Computed values

r2SCAN+rVV10 run on D019 MoCo3, Sb_Mo center, 1 in 6 (remark: doubtful: it includes the strain energy of another functional's geometry) finished: substitution energy = 0.70 eV